Simulation summary

Task: estimate the r²SCAN+U+rVV10 result for CoPa<sub>6</sub>Br<sub>15</sub> [Im-3m, no. 229].
Answer: closest Co–Pa contact distance 2.70 Å and closest Pa–Br contact distance 2.89 Å

Q: What does r2SCAN meta-GGA give for Ti<sub>10</sub>Sb<sub>7</sub> [P-31m, no. 162]?
A: The imaginary part of the interband dielectric function at 3 eV is 11 and the imaginary part of the interband dielectric function at 5 eV is 11.

Task: estimate the r2SCAN meta-GGA result for Y12Co6Pd [Im-3].
Answer: shear modulus 19.7 GPa, Young modulus 52.6 GPa, negative ratio of transverse to axial strain 0.33, ρ<sub>calc</sub> 5.68 g/cm³, modulus of hydrostatic compression 52.2 GPa and Ranganathan–Ostoja-Starzewski anisotropy index 0.55

Q: What does r²SCAN+U give for Li<sub>3</sub>FeAl<sub>2</sub>O<sub>6</sub> [C2/m, no. 12]?
A: The principal EFG component V<sub>zz</sub> at the Fe site is 2.93 ×10²¹ V/m², the EFG asymmetry (Fe) is 0.11, the principal EFG component V<sub>zz</sub> at the Al site is 0.42 ×10²¹ V/m², the EFG asymmetry (Al) is 0.14, the Al quadrupolar coupling magnitude is 1.47 MHz and the highest zero-field quadrupole resonance frequency of the Al nuclei is 0.440 MHz.

Q: What does r2SCAN meta-GGA give for Sc2IrPt3Ge4 [P-4m2]?
A: The real permittivity ε′ at 633 nm is 2.0 and the ε″(633 nm) is 20.

Task: estimate the r²SCAN+U result for Sr<sub>2</sub>NpTiO<sub>6</sub> [C2/m, no. 12].
Answer: net spin moment 0.00 μ_B/atom

Task: estimate the r2SCAN meta-GGA result for HfPd<sub>2</sub>Zn [P4/mmm, no. 123].
Answer: Bader partial charge averaged over Hf sites 1.76 e, Bader partial charge averaged over Pd sites -1.01 e and Bader partial charge averaged over Zn sites 0.27 e

Q: What does r2SCAN meta-GGA give for Sr<sub>3</sub>Pd<sub>2</sub>Ga [Pnma, no. 62]?
A: The average QTAIM atomic volume of Sr is 23.2 Å3, the average QTAIM atomic volume of Pd is 40.4 Å3 and the average QTAIM atomic volume of Ga is 26.4 Å3.